Computed values

[r2SCAN] ZrTiGa2 [Pmmm]: zirconium electric field gradient (Vzz) = -2.68 ×10²¹ V/m², EFG asymmetry (Zr) = 0.99, magnitude of the Zr quadrupole coupling constant = 11.4 MHz, highest-frequency Zr NQR line = 3.02 MHz, titanium electric field gradient (Vzz) = 2.03 ×10²¹ V/m², EFG asymmetry (Ti) = 0.16